Relaxed structures from a DFT study of the reaction Si-H* + SiH3Me → Si-SiH2Me* + H2 (ligand exchange on a hydrogen-ended surface) on Si(100)-(2×1), with one H on each dimer atom

They can include metastable forms, forms that only their symmetry keeps from distorting, and reference structures, such as a clean host or a free molecule. Many lattices were held, and may come from another functional. Learned potentials proposed many of the starting structures, and made any amorphous part.

A slab (1 C, 30 H and 57 Si atoms), relaxed in r2SCAN+rVV10 with the first 32 atoms held:
88
Lattice="10.8715 0 0 0 10.8715 0 0 0 27.5" pbc="T T F"
H 0.806 0.806 6.006
H 6.239 0.804 6
H 1.912 1.912 6.006
H 7.35 1.914 6
H 3.524 3.524 6.006
H 8.957 3.522 6
H 4.63 4.63 6.006
H 10.068 4.632 6
H 0.804 6.239 6
H 6.242 6.242 6.006
H 7.348 7.348 6.006
H 1.914 7.35 6
H 3.522 8.957 6
H 8.959 8.959 6.006
H 4.632 10.068 6
H 10.066 10.066 6.006
Si 0 0 6.928
Si 5.436 0 6.928
Si 2.718 2.718 6.928
Si 8.154 2.718 6.928
Si 0 5.436 6.928
Si 5.436 5.436 6.928
Si 2.718 8.154 6.928
Si 8.154 8.154 6.928
Si 4.077 1.359 8.287
Si 9.513 1.359 8.287
Si 1.359 4.077 8.287
Si 6.795 4.077 8.287
Si 4.077 6.795 8.287
Si 9.513 6.795 8.287
Si 1.359 9.513 8.287
Si 6.795 9.513 8.287
Si 8.13 0.024 9.643
Si 5.459 2.694 9.643
Si 10.848 2.741 9.641
Si 8.178 5.412 9.64
Si 2.695 5.459 9.643
Si 0.023 8.13 9.643
Si 5.413 8.178 9.641
Si 2.743 10.848 9.641
Si 1.361 1.358 10.912
Si 4.076 4.075 10.915
Si 6.797 6.796 10.912
Si 9.512 9.512 10.915
Si 6.795 1.358 11.084
Si 9.51 4.074 11.08
Si 1.359 6.795 11.082
Si 4.081 9.517 11.081
Si 2.718 2.714 12.23
Si 5.438 5.437 12.224
Si 8.152 8.154 12.231
Si 0.004 10.87 12.225
Si 5.438 0.001 12.49
Si 8.154 2.716 12.485
Si 10.868 5.432 12.478
Si 2.722 8.158 12.477
Si 9.595 1.279 13.718
Si 3.999 1.435 13.729
Si 1.431 3.997 13.717
Si 6.718 4.157 13.72
Si 4.157 6.722 13.711
Si 9.435 6.867 13.716
Si 6.872 9.434 13.731
Si 1.288 9.589 13.715
Si 2.211 0.502 14.944
Si 0.511 2.206 14.94
Si 4.917 3.24 14.929
Si 3.217 4.94 14.926
Si 7.645 5.945 14.94
Si 5.939 7.644 14.943
Si 10.374 8.653 14.928
Si 8.676 10.355 14.933
H 2.579 0.117 16.337
H 0.131 2.583 16.334
H 5.283 2.89 16.331
H 2.842 5.322 16.319
H 8.026 5.568 16.333
H 5.551 8.008 16.337
H 10.753 8.275 16.321
H 8.33 10.727 16.334
H 5.625 0.199 16.462
Si 5.714 0.222 17.948
H 7.912 1.336 18.226
H 6.604 2.527 18.193
H 6.167 9.75 18.39
H 4.346 0.462 18.476
C 6.891 1.538 18.558
H 6.892 1.569 19.651

A slab (1 C, 30 H and 57 Si atoms), relaxed in r2SCAN+rVV10 with the first 32 atoms held:
88
Lattice="10.8715 0 0 0 10.8715 0 0 0 27.5" pbc="T T F"
H 0.806 0.806 6.006
H 6.239 0.804 6
H 1.912 1.912 6.006
H 7.35 1.914 6
H 3.524 3.524 6.006
H 8.957 3.522 6
H 4.63 4.63 6.006
H 10.068 4.632 6
H 0.804 6.239 6
H 6.242 6.242 6.006
H 7.348 7.348 6.006
H 1.914 7.35 6
H 3.522 8.957 6
H 8.959 8.959 6.006
H 4.632 10.068 6
H 10.066 10.066 6.006
Si 0 0 6.928
Si 5.436 0 6.928
Si 2.718 2.718 6.928
Si 8.154 2.718 6.928
Si 0 5.436 6.928
Si 5.436 5.436 6.928
Si 2.718 8.154 6.928
Si 8.154 8.154 6.928
Si 4.077 1.359 8.287
Si 9.513 1.359 8.287
Si 1.359 4.077 8.287
Si 6.795 4.077 8.287
Si 4.077 6.795 8.287
Si 9.513 6.795 8.287
Si 1.359 9.513 8.287
Si 6.795 9.513 8.287
Si 8.13 0.025 9.642
Si 5.46 2.696 9.641
Si 10.848 2.742 9.644
Si 8.179 5.409 9.639
Si 2.694 5.461 9.643
Si 0.024 8.131 9.641
Si 5.411 8.178 9.643
Si 2.74 10.849 9.641
Si 1.359 1.358 10.916
Si 4.077 4.078 10.913
Si 6.794 6.788 10.906
Si 9.514 9.513 10.912
Si 6.796 1.362 11.082
Si 9.512 4.079 11.085
Si 1.358 6.797 11.083
Si 4.074 9.515 11.083
Si 10.868 0.002 12.232
Si 2.72 2.718 12.226
Si 5.435 5.438 12.227
Si 8.154 8.145 12.212
Si 5.438 0.003 12.479
Si 8.154 2.72 12.487
Si 10.87 5.44 12.486
Si 2.711 8.159 12.486
Si 9.585 1.279 13.726
Si 4.003 1.438 13.72
Si 1.438 4.002 13.714
Si 6.716 4.157 13.723
Si 4.154 6.725 13.717
Si 9.431 6.88 13.721
Si 6.885 9.433 13.693
Si 1.273 9.594 13.729
Si 2.217 0.509 14.938
Si 0.513 2.212 14.935
Si 4.923 3.231 14.939
Si 3.224 4.936 14.932
Si 7.64 5.952 14.937
Si 5.944 7.661 14.928
Si 10.344 8.678 14.949
Si 8.631 10.381 14.962
H 2.604 0.134 16.33
H 0.161 2.601 16.331
H 5.289 2.862 16.338
H 2.843 5.317 16.324
H 8.015 5.582 16.335
H 5.568 8.044 16.322
H 10.728 8.277 16.335
H 6.179 0.126 16.738
H 7.959 2.626 16.665
Si 7.648 0.189 16.99
C 8.103 1.933 17.499
H 0.101 10.534 17.71
H 9.144 2.005 17.821
H 7.947 10.091 18.078
H 0.074 0.169 18.255
H 7.462 2.264 18.322

A slab (1 C, 30 H and 57 Si atoms), relaxed in r2SCAN+rVV10 with the first 32 atoms held:
88
Lattice="10.8715 0 0 0 10.8715 0 0 0 27.5" pbc="T T F"
H 0.806 0.806 6.005
H 6.239 0.804 6
H 1.912 1.912 6.005
H 7.35 1.914 6
H 3.524 3.524 6.005
H 8.957 3.522 6
H 4.63 4.63 6.005
H 10.068 4.632 6
H 0.804 6.239 6
H 6.242 6.242 6.005
H 7.348 7.348 6.005
H 1.914 7.35 6
H 3.522 8.957 6
H 8.959 8.959 6.005
H 4.632 10.068 6
H 10.066 10.066 6.005
Si 0 0 6.928
Si 5.436 0 6.928
Si 2.718 2.718 6.928
Si 8.154 2.718 6.928
Si 0 5.436 6.928
Si 5.436 5.436 6.928
Si 2.718 8.154 6.928
Si 8.154 8.154 6.928
Si 4.077 1.359 8.287
Si 9.513 1.359 8.287
Si 1.359 4.077 8.287
Si 6.795 4.077 8.287
Si 4.077 6.795 8.287
Si 9.513 6.795 8.287
Si 1.359 9.513 8.287
Si 6.795 9.513 8.287
Si 8.129 0.023 9.641
Si 5.458 2.694 9.642
Si 10.849 2.741 9.642
Si 8.177 5.413 9.641
Si 2.695 5.459 9.641
Si 0.023 8.13 9.641
Si 5.412 8.178 9.642
Si 2.742 10.848 9.642
Si 1.361 1.36 10.914
Si 4.076 4.075 10.914
Si 6.795 6.796 10.913
Si 9.511 9.511 10.912
Si 6.791 1.356 11.081
Si 9.512 4.077 11.08
Si 1.361 6.796 11.08
Si 4.077 9.513 11.083
Si 0 -0.001 12.222
Si 2.72 2.716 12.232
Si 5.435 5.436 12.224
Si 8.152 8.156 12.23
Si 5.434 -0.001 12.49
Si 8.15 2.716 12.476
Si 0.002 5.437 12.478
Si 2.719 8.155 12.483
Si 9.587 1.281 13.709
Si 3.999 1.436 13.732
Si 1.436 4.003 13.717
Si 6.715 4.151 13.712
Si 4.155 6.716 13.72
Si 9.438 6.871 13.716
Si 6.871 9.434 13.729
Si 1.28 9.591 13.716
Si 2.195 0.514 14.934
Si 0.497 2.216 14.928
Si 4.929 3.23 14.94
Si 3.225 4.93 14.938
Si 7.653 5.932 14.928
Si 5.952 7.632 14.936
Si 10.365 8.661 14.935
Si 8.666 10.366 14.935
H 2.534 0.14 16.337
H 0.116 2.588 16.323
H 5.317 2.87 16.335
H 2.849 5.309 16.332
H 8.028 5.554 16.323
H 5.585 7.976 16.34
H 10.743 8.286 16.33
H 5.346 10.784 16.347
H 8.302 10.753 16.329
Si 5.029 10.586 17.788
H 4.032 9.491 17.895
H 4.405 0.964 18.292
H 7.051 9.278 18.379
H 7.293 0.127 18.705
C 6.569 10.182 18.763
H 6.329 10.017 19.816

A slab (1 C, 30 H and 57 Si atoms), relaxed in r2SCAN+rVV10 with the first 32 atoms held:
88
Lattice="10.8715 0 0 0 10.8715 0 0 0 27.5" pbc="T T F"
H 0.806 0.806 6.005
H 6.239 0.804 6
H 1.912 1.912 6.005
H 7.35 1.914 6
H 3.524 3.524 6.005
H 8.957 3.522 6
H 4.63 4.63 6.005
H 10.068 4.632 6
H 0.804 6.239 6
H 6.242 6.242 6.005
H 7.348 7.348 6.005
H 1.914 7.35 6
H 3.522 8.957 6
H 8.959 8.959 6.005
H 4.632 10.068 6
H 10.066 10.066 6.005
Si 0 0 6.928
Si 5.436 0 6.928
Si 2.718 2.718 6.928
Si 8.154 2.718 6.928
Si 0 5.436 6.928
Si 5.436 5.436 6.928
Si 2.718 8.154 6.928
Si 8.154 8.154 6.928
Si 4.077 1.359 8.287
Si 9.513 1.359 8.287
Si 1.359 4.077 8.287
Si 6.795 4.077 8.287
Si 4.077 6.795 8.287
Si 9.513 6.795 8.287
Si 1.359 9.513 8.287
Si 6.795 9.513 8.287
Si 8.13 0.023 9.642
Si 5.459 2.693 9.64
Si 10.849 2.742 9.642
Si 8.177 5.413 9.641
Si 2.694 5.459 9.641
Si 0.022 8.13 9.641
Si 5.413 8.178 9.642
Si 2.743 10.848 9.641
Si 1.361 1.359 10.912
Si 4.077 4.074 10.911
Si 6.796 6.796 10.913
Si 9.511 9.512 10.914
Si 6.793 1.358 11.082
Si 9.512 4.077 11.08
Si 1.358 6.795 11.08
Si 4.077 9.513 11.082
Si 2.719 2.717 12.228
Si 5.437 5.433 12.222
Si 8.152 8.155 12.232
Si 0.002 10.87 12.222
Si 5.435 0 12.486
Si 8.152 2.718 12.478
Si -0.001 5.437 12.481
Si 2.716 8.154 12.48
Si 9.591 1.282 13.708
Si 3.998 1.436 13.725
Si 1.435 4.001 13.718
Si 6.716 4.154 13.717
Si 4.154 6.715 13.709
Si 9.435 6.871 13.722
Si 6.87 9.435 13.73
Si 1.28 9.59 13.719
Si 2.204 0.509 14.938
Si 0.503 2.211 14.933
Si 4.928 3.229 14.938
Si 3.225 4.932 14.933
Si 7.646 5.94 14.938
Si 5.94 7.637 14.935
Si 10.364 8.661 14.94
Si 8.668 10.369 14.932
H 2.571 0.134 16.335
H 0.121 2.588 16.326
H 5.307 2.859 16.333
H 2.85 5.315 16.326
H 8.02 5.56 16.332
H 5.542 7.991 16.326
H 10.742 8.289 16.335
H 8.31 10.775 16.321
H 5.71 10.859 16.761
H 4.589 9.903 17.739
C 5.407 10.627 17.787
H 7.425 8.754 18.134
H 5.018 0.673 18.237
Si 6.835 9.954 18.786
H 7.907 0.099 18.936
H 6.371 9.565 20.142

A slab (1 C, 30 H and 57 Si atoms), relaxed in r2SCAN+rVV10 with the first 32 atoms held:
88
Lattice="10.8715 0 0 0 10.8715 0 0 0 27.5" pbc="T T F"
H 0.806 0.806 6.005
H 6.239 0.804 6
H 1.912 1.912 6.005
H 7.35 1.914 6
H 3.524 3.524 6.005
H 8.957 3.522 6
H 4.63 4.63 6.005
H 10.068 4.632 6
H 0.804 6.239 6
H 6.242 6.242 6.005
H 7.348 7.348 6.005
H 1.914 7.35 6
H 3.522 8.957 6
H 8.959 8.959 6.005
H 4.632 10.068 6
H 10.066 10.066 6.005
Si 0 0 6.928
Si 5.436 0 6.928
Si 2.718 2.718 6.928
Si 8.154 2.718 6.928
Si 0 5.436 6.928
Si 5.436 5.436 6.928
Si 2.718 8.154 6.928
Si 8.154 8.154 6.928
Si 4.077 1.359 8.287
Si 9.513 1.359 8.287
Si 1.359 4.077 8.287
Si 6.795 4.077 8.287
Si 4.077 6.795 8.287
Si 9.513 6.795 8.287
Si 1.359 9.513 8.287
Si 6.795 9.513 8.287
Si 8.129 0.024 9.642
Si 5.459 2.693 9.642
Si 10.849 2.741 9.642
Si 8.177 5.412 9.641
Si 2.695 5.458 9.642
Si 0.023 8.13 9.641
Si 5.413 8.179 9.641
Si 2.742 10.849 9.641
Si 1.36 1.359 10.914
Si 4.076 4.074 10.914
Si 6.796 6.797 10.911
Si 9.511 9.512 10.913
Si 6.793 1.358 11.083
Si 9.511 4.074 11.08
Si 1.359 6.795 11.08
Si 4.079 9.516 11.081
Si 0 0 12.225
Si 2.72 2.714 12.233
Si 5.437 5.435 12.221
Si 8.152 8.155 12.229
Si 5.436 0.002 12.489
Si 8.152 2.716 12.483
Si 0 5.432 12.478
Si 2.719 8.157 12.475
Si 9.591 1.281 13.718
Si 4.001 1.435 13.734
Si 1.433 3.998 13.719
Si 6.717 4.157 13.717
Si 4.154 6.719 13.706
Si 9.436 6.868 13.716
Si 6.872 9.437 13.727
Si 1.284 9.59 13.714
Si 2.206 0.504 14.942
Si 0.506 2.208 14.939
Si 4.921 3.242 14.934
Si 3.22 4.94 14.929
Si 7.645 5.943 14.936
Si 5.94 7.642 14.931
Si 10.371 8.654 14.93
Si 8.674 10.356 14.933
H 2.564 0.115 16.337
H 5.483 0.111 16.33
H 0.124 2.583 16.333
H 5.295 2.902 16.337
H 2.851 5.322 16.324
H 8.02 5.565 16.33
H 5.549 8.006 16.323
H 10.748 8.282 16.327
H 8.329 10.727 16.337
Si 5.721 0.414 17.769
H 6.824 1.404 17.858
H 4.488 1.035 18.32
H 7.027 9.239 18.253
H 5.329 9.019 18.695
C 6.159 9.73 18.702
H 6.402 9.959 19.743

A slab (1 C, 30 H and 57 Si atoms), relaxed in r2SCAN+rVV10 with the first 32 atoms held:
88
Lattice="10.8715 0 0 0 10.8715 0 0 0 27.5" pbc="T T F"
H 0.806 0.806 6.006
H 6.239 0.804 6
H 1.912 1.912 6.006
H 7.35 1.914 6
H 3.524 3.524 6.006
H 8.957 3.522 6
H 4.63 4.63 6.006
H 10.068 4.632 6
H 0.804 6.239 6
H 6.242 6.242 6.006
H 7.348 7.348 6.006
H 1.914 7.35 6
H 3.522 8.957 6
H 8.959 8.959 6.006
H 4.632 10.068 6
H 10.066 10.066 6.006
Si 0 0 6.928
Si 5.436 0 6.928
Si 2.718 2.718 6.928
Si 8.154 2.718 6.928
Si 0 5.436 6.928
Si 5.436 5.436 6.928
Si 2.718 8.154 6.928
Si 8.154 8.154 6.928
Si 4.077 1.359 8.287
Si 9.513 1.359 8.287
Si 1.359 4.077 8.287
Si 6.795 4.077 8.287
Si 4.077 6.795 8.287
Si 9.513 6.795 8.287
Si 1.359 9.513 8.287
Si 6.795 9.513 8.287
Si 8.13 0.023 9.642
Si 5.459 2.693 9.642
Si 10.849 2.741 9.642
Si 8.177 5.413 9.642
Si 2.695 5.459 9.642
Si 0.023 8.13 9.642
Si 5.413 8.178 9.642
Si 2.742 10.848 9.643
Si 1.361 1.359 10.915
Si 4.076 4.074 10.913
Si 6.796 6.796 10.914
Si 9.511 9.511 10.914
Si 6.792 1.356 11.082
Si 9.513 4.076 11.08
Si 1.361 6.796 11.08
Si 4.078 9.513 11.084
Si 2.72 2.715 12.231
Si 5.436 5.435 12.223
Si 8.152 8.155 12.232
Si 0.001 10.87 12.225
Si 8.153 2.714 12.477
Si 0.002 5.437 12.478
Si 2.72 8.154 12.483
Si 5.436 10.869 12.49
Si 9.587 1.279 13.714
Si 4 1.434 13.73
Si 1.436 4.003 13.717
Si 6.718 4.151 13.711
Si 4.157 6.716 13.718
Si 9.44 6.871 13.718
Si 6.873 9.434 13.733
Si 1.281 9.589 13.72
Si 2.197 0.515 14.935
Si 0.499 2.216 14.929
Si 4.93 3.229 14.935
Si 3.226 4.929 14.937
Si 7.653 5.933 14.93
Si 5.952 7.631 14.937
Si 10.366 8.66 14.938
Si 8.666 10.365 14.943
H 2.54 0.145 16.339
H 0.121 2.589 16.325
H 5.317 2.867 16.33
H 2.851 5.306 16.332
H 8.027 5.552 16.324
H 5.58 7.972 16.34
H 10.746 8.283 16.332
H 8.304 10.751 16.337
H 5.342 10.8 16.359
Si 5.131 10.483 17.798
H 4.069 9.45 17.894
H 6.392 9.902 18.326
H 3.738 1.583 18.355
H 5.44 1.894 18.717
C 4.652 1.139 18.759
H 4.472 0.893 19.809

A slab (1 C, 28 H and 57 Si atoms), relaxed in r2SCAN+rVV10 with the first 32 atoms held:
86
Lattice="10.8715 0 0 0 10.8715 0 0 0 27.5" pbc="T T F"
H 0.806 0.806 6.005
H 6.239 0.804 6
H 1.912 1.912 6.005
H 7.35 1.914 6
H 3.524 3.524 6.005
H 8.957 3.522 6
H 4.63 4.63 6.005
H 10.068 4.632 6
H 0.804 6.239 6
H 6.242 6.242 6.005
H 7.348 7.348 6.005
H 1.914 7.35 6
H 3.522 8.957 6
H 8.959 8.959 6.005
H 4.632 10.068 6
H 10.066 10.066 6.005
Si 0 0 6.928
Si 5.436 0 6.928
Si 2.718 2.718 6.928
Si 8.154 2.718 6.928
Si 0 5.436 6.928
Si 5.436 5.436 6.928
Si 2.718 8.154 6.928
Si 8.154 8.154 6.928
Si 4.077 1.359 8.287
Si 9.513 1.359 8.287
Si 1.359 4.077 8.287
Si 6.795 4.077 8.287
Si 4.077 6.795 8.287
Si 9.513 6.795 8.287
Si 1.359 9.513 8.287
Si 6.795 9.513 8.287
Si 8.13 0.024 9.642
Si 5.46 2.695 9.641
Si 10.849 2.741 9.643
Si 8.179 5.409 9.639
Si 2.694 5.459 9.642
Si 0.024 8.132 9.641
Si 5.412 8.177 9.642
Si 2.74 10.848 9.642
Si 1.358 1.358 10.916
Si 4.078 4.076 10.912
Si 6.794 6.789 10.906
Si 9.513 9.513 10.913
Si 6.795 1.36 11.081
Si 9.513 4.076 11.083
Si 1.359 6.797 11.081
Si 4.076 9.513 11.082
Si 10.866 0.003 12.232
Si 2.723 2.715 12.226
Si 5.434 5.437 12.226
Si 8.156 8.144 12.215
Si 5.438 0 12.48
Si 8.153 2.719 12.485
Si -0.001 5.439 12.481
Si 2.714 8.157 12.483
Si 9.582 1.28 13.73
Si 4.004 1.435 13.724
Si 1.44 4.002 13.71
Si 6.716 4.157 13.719
Si 4.154 6.722 13.717
Si 9.434 6.875 13.721
Si 6.882 9.429 13.696
Si 1.276 9.593 13.723
Si 2.21 0.509 14.938
Si 0.512 2.216 14.93
Si 4.927 3.231 14.939
Si 3.225 4.932 14.933
Si 7.643 5.947 14.937
Si 5.944 7.654 14.931
Si 10.352 8.673 14.94
Si 8.639 10.368 14.956
H 2.581 0.134 16.335
H 0.159 2.612 16.325
H 5.304 2.864 16.336
H 2.844 5.308 16.328
H 8.018 5.569 16.332
H 5.566 8.038 16.323
H 10.732 8.289 16.332
H 6.344 0.334 16.891
Si 7.784 -0.001 17.081
H 8.594 2.325 17.357
C 8.658 1.407 17.948
H 7.842 9.632 17.905
H 9.716 1.181 18.103
H 8.2 1.595 18.923

A slab (1 C, 28 H and 57 Si atoms), relaxed in r2SCAN+rVV10 with the first 32 atoms held:
86
Lattice="10.8715 0 0 0 10.8715 0 0 0 27.5" pbc="T T F"
H 0.806 0.806 6.005
H 6.239 0.804 6
H 1.912 1.912 6.005
H 7.35 1.914 6
H 3.524 3.524 6.005
H 8.957 3.522 6
H 4.63 4.63 6.005
H 10.068 4.632 6
H 0.804 6.239 6
H 6.242 6.242 6.005
H 7.348 7.348 6.005
H 1.914 7.35 6
H 3.522 8.957 6
H 8.959 8.959 6.005
H 4.632 10.068 6
H 10.066 10.066 6.005
Si 0 0 6.928
Si 5.436 0 6.928
Si 2.718 2.718 6.928
Si 8.154 2.718 6.928
Si 0 5.436 6.928
Si 5.436 5.436 6.928
Si 2.718 8.154 6.928
Si 8.154 8.154 6.928
Si 4.077 1.359 8.287
Si 9.513 1.359 8.287
Si 1.359 4.077 8.287
Si 6.795 4.077 8.287
Si 4.077 6.795 8.287
Si 9.513 6.795 8.287
Si 1.359 9.513 8.287
Si 6.795 9.513 8.287
Si 8.13 0.023 9.642
Si 5.459 2.693 9.641
Si 10.848 2.742 9.641
Si 8.177 5.413 9.642
Si 2.694 5.46 9.642
Si 0.021 8.131 9.641
Si 5.413 8.177 9.642
Si 2.744 10.848 9.64
Si 1.362 1.36 10.909
Si 4.077 4.075 10.91
Si 6.795 6.796 10.915
Si 9.511 9.512 10.915
Si 6.794 1.359 11.083
Si 9.51 4.076 11.081
Si 1.357 6.796 11.08
Si 4.078 9.513 11.083
Si 0.005 0 12.221
Si 2.718 2.719 12.224
Si 5.438 5.431 12.224
Si 8.149 8.158 12.234
Si 5.436 0.001 12.487
Si 8.153 2.716 12.484
Si 10.867 5.437 12.479
Si 2.715 8.156 12.479
Si 9.592 1.273 13.709
Si 3.996 1.438 13.722
Si 1.432 4 13.713
Si 6.715 4.15 13.723
Si 4.151 6.714 13.707
Si 9.431 6.872 13.721
Si 6.873 9.442 13.733
Si 1.279 9.592 13.719
Si 2.204 0.51 14.938
Si 0.501 2.213 14.932
Si 4.92 3.23 14.939
Si 3.219 4.932 14.93
Si 7.641 5.942 14.938
Si 5.934 7.64 14.93
Si 10.357 8.666 14.932
Si 8.66 10.376 14.961
H 2.582 0.132 16.333
H 0.127 2.601 16.323
H 5.285 2.86 16.338
H 2.843 5.314 16.323
H 8.015 5.569 16.335
H 5.532 7.992 16.323
H 10.74 8.288 16.326
H 7.458 1.481 17.085
Si 8.247 0.219 17.15
H 9.573 0.555 17.74
H 6.356 9.647 17.85
H 7.901 8.867 18.204
C 7.371 9.823 18.212
H 7.31 10.17 19.247

A slab (1 C, 28 H and 57 Si atoms), relaxed in r2SCAN+rVV10 with the first 32 atoms held:
86
Lattice="10.8715 0 0 0 10.8715 0 0 0 27.5" pbc="T T F"
H 0.806 0.806 6.005
H 6.239 0.804 6
H 1.912 1.912 6.005
H 7.35 1.914 6
H 3.524 3.524 6.005
H 8.957 3.522 6
H 4.63 4.63 6.005
H 10.068 4.632 6
H 0.804 6.239 6
H 6.242 6.242 6.005
H 7.348 7.348 6.005
H 1.914 7.35 6
H 3.522 8.957 6
H 8.959 8.959 6.005
H 4.632 10.068 6
H 10.066 10.066 6.005
Si 0 0 6.928
Si 5.436 0 6.928
Si 2.718 2.718 6.928
Si 8.154 2.718 6.928
Si 0 5.436 6.928
Si 5.436 5.436 6.928
Si 2.718 8.154 6.928
Si 8.154 8.154 6.928
Si 4.077 1.359 8.287
Si 9.513 1.359 8.287
Si 1.359 4.077 8.287
Si 6.795 4.077 8.287
Si 4.077 6.795 8.287
Si 9.513 6.795 8.287
Si 1.359 9.513 8.287
Si 6.795 9.513 8.287
Si 8.13 0.023 9.642
Si 5.459 2.693 9.64
Si 10.848 2.743 9.642
Si 8.177 5.414 9.642
Si 2.694 5.459 9.642
Si 0.022 8.129 9.641
Si 5.412 8.177 9.643
Si 2.745 10.847 9.639
Si 1.365 1.359 10.907
Si 4.077 4.075 10.912
Si 6.796 6.796 10.916
Si 9.511 9.511 10.912
Si 6.793 1.359 11.081
Si 9.512 4.08 11.082
Si 1.357 6.795 11.081
Si 4.075 9.512 11.083
Si 2.716 2.72 12.227
Si 5.438 5.431 12.225
Si 8.151 8.158 12.233
Si 0.009 10.868 12.214
Si 5.434 0.001 12.483
Si 8.154 2.717 12.479
Si 10.867 5.441 12.485
Si 2.712 8.154 12.483
Si 9.595 1.27 13.694
Si 3.996 1.437 13.721
Si 1.431 4.001 13.719
Si 6.718 4.15 13.721
Si 4.152 6.713 13.709
Si 9.431 6.879 13.728
Si 6.872 9.443 13.726
Si 1.274 9.591 13.722
Si 2.204 0.51 14.938
Si 0.497 2.208 14.929
Si 4.925 3.227 14.938
Si 3.223 4.929 14.934
Si 7.642 5.941 14.938
Si 5.937 7.641 14.928
Si 10.347 8.679 14.947
Si 8.647 10.393 14.959
H 2.581 0.134 16.334
H 0.114 2.581 16.323
H 5.294 2.854 16.336
H 2.85 5.31 16.328
H 8.013 5.563 16.334
H 5.54 7.993 16.322
H 10.739 8.299 16.337
H 7.943 1.914 16.802
H 5.592 10.794 16.889
Si 8.017 0.442 17.028
C 6.367 10.688 17.654
H 6.422 9.633 17.932
H 9.089 0.206 18.034
H 6.056 0.39 18.532

A slab (1 C, 28 H and 57 Si atoms), relaxed in r2SCAN+rVV10 with the first 32 atoms held:
86
Lattice="10.8715 0 0 0 10.8715 0 0 0 27.5" pbc="T T F"
H 0.806 0.806 6.006
H 6.239 0.804 6
H 1.912 1.912 6.006
H 7.35 1.914 6
H 3.524 3.524 6.006
H 8.957 3.522 6
H 4.63 4.63 6.006
H 10.068 4.632 6
H 0.804 6.239 6
H 6.242 6.242 6.006
H 7.348 7.348 6.006
H 1.914 7.35 6
H 3.522 8.957 6
H 8.959 8.959 6.006
H 4.632 10.068 6
H 10.066 10.066 6.006
Si 0 0 6.928
Si 5.436 0 6.928
Si 2.718 2.718 6.928
Si 8.154 2.718 6.928
Si 0 5.436 6.928
Si 5.436 5.436 6.928
Si 2.718 8.154 6.928
Si 8.154 8.154 6.928
Si 4.077 1.359 8.287
Si 9.513 1.359 8.287
Si 1.359 4.077 8.287
Si 6.795 4.077 8.287
Si 4.077 6.795 8.287
Si 9.513 6.795 8.287
Si 1.359 9.513 8.287
Si 6.795 9.513 8.287
Si 8.13 0.024 9.643
Si 5.46 2.694 9.642
Si 10.849 2.741 9.642
Si 8.178 5.411 9.641
Si 2.694 5.459 9.642
Si 0.022 8.131 9.642
Si 5.413 8.177 9.642
Si 2.742 10.848 9.642
Si 1.36 1.359 10.913
Si 4.077 4.075 10.913
Si 6.795 6.792 10.911
Si 9.512 9.513 10.915
Si 6.795 1.36 11.083
Si 9.511 4.075 11.083
Si 1.358 6.796 11.081
Si 4.079 9.514 11.083
Si 0 0.003 12.227
Si 2.72 2.717 12.228
Si 5.437 5.433 12.225
Si 8.152 8.151 12.226
Si 5.439 0.001 12.486
Si 8.154 2.717 12.487
Si 10.869 5.436 12.481
Si 2.716 8.156 12.479
Si 9.588 1.276 13.723
Si 4.001 1.437 13.724
Si 1.434 3.999 13.716
Si 6.716 4.155 13.724
Si 4.151 6.717 13.71
Si 9.433 6.872 13.721
Si 6.88 9.436 13.72
Si 1.283 9.594 13.718
Si 2.209 0.51 14.94
Si 0.506 2.212 14.938
Si 4.923 3.232 14.941
Si 3.221 4.933 14.932
Si 7.642 5.947 14.941
Si 5.936 7.648 14.928
Si 10.363 8.667 14.93
Si 8.657 10.369 14.964
H 2.585 0.129 16.334
H 0.139 2.6 16.332
H 5.292 2.866 16.34
H 2.844 5.314 16.326
H 8.016 5.573 16.338
H 5.536 8.021 16.319
H 10.754 8.28 16.32
H 6.74 0.736 17.125
Si 8.062 0.051 17.161
H 9.057 1.024 17.691
H 7.255 8.691 17.901
H 8.963 8.912 18.3
C 7.992 9.411 18.265
H 7.716 9.694 19.284

A slab (1 C, 28 H and 57 Si atoms), relaxed in r2SCAN+rVV10 with the first 32 atoms held:
86
Lattice="10.8715 0 0 0 10.8715 0 0 0 27.5" pbc="T T F"
H 0.806 0.806 6.006
H 6.239 0.804 6
H 1.912 1.912 6.006
H 7.35 1.914 6
H 3.524 3.524 6.006
H 8.957 3.522 6
H 4.63 4.63 6.006
H 10.068 4.632 6
H 0.804 6.239 6
H 6.242 6.242 6.006
H 7.348 7.348 6.006
H 1.914 7.35 6
H 3.522 8.957 6
H 8.959 8.959 6.006
H 4.632 10.068 6
H 10.066 10.066 6.006
Si 0 0 6.928
Si 5.436 0 6.928
Si 2.718 2.718 6.928
Si 8.154 2.718 6.928
Si 0 5.436 6.928
Si 5.436 5.436 6.928
Si 2.718 8.154 6.928
Si 8.154 8.154 6.928
Si 4.077 1.359 8.287
Si 9.513 1.359 8.287
Si 1.359 4.077 8.287
Si 6.795 4.077 8.287
Si 4.077 6.795 8.287
Si 9.513 6.795 8.287
Si 1.359 9.513 8.287
Si 6.795 9.513 8.287
Si 8.13 0.024 9.642
Si 5.46 2.695 9.641
Si 10.849 2.741 9.644
Si 8.179 5.409 9.639
Si 2.694 5.46 9.642
Si 0.024 8.132 9.641
Si 5.412 8.177 9.642
Si 2.74 10.849 9.643
Si 1.359 1.359 10.917
Si 4.078 4.076 10.912
Si 6.794 6.789 10.907
Si 9.513 9.513 10.913
Si 6.795 1.36 11.082
Si 9.512 4.076 11.083
Si 1.359 6.797 11.081
Si 4.076 9.514 11.082
Si 10.866 0.003 12.233
Si 2.723 2.716 12.227
Si 5.434 5.436 12.226
Si 8.156 8.144 12.215
Si 5.438 -0.001 12.481
Si 8.153 2.718 12.486
Si -0.001 5.439 12.481
Si 2.714 8.158 12.483
Si 9.582 1.28 13.731
Si 4.005 1.436 13.726
Si 1.44 4.003 13.711
Si 6.716 4.158 13.721
Si 4.154 6.722 13.716
Si 9.434 6.875 13.721
Si 6.883 9.43 13.698
Si 1.276 9.593 13.724
Si 2.21 0.511 14.938
Si 0.511 2.217 14.931
Si 4.926 3.233 14.941
Si 3.224 4.934 14.933
Si 7.642 5.948 14.937
Si 5.944 7.654 14.929
Si 10.353 8.671 14.94
Si 8.641 10.368 14.959
H 2.578 0.136 16.336
H 0.158 2.611 16.325
H 5.302 2.868 16.338
H 2.843 5.31 16.327
H 8.019 5.573 16.332
H 5.566 8.036 16.322
H 10.735 8.287 16.332
H 6.352 0.398 16.861
Si 7.773 0.005 17.077
H 8.66 2.297 17.4
H 7.766 9.624 17.884
C 8.679 1.37 17.98
H 9.724 1.106 18.159
H 8.205 1.565 18.946
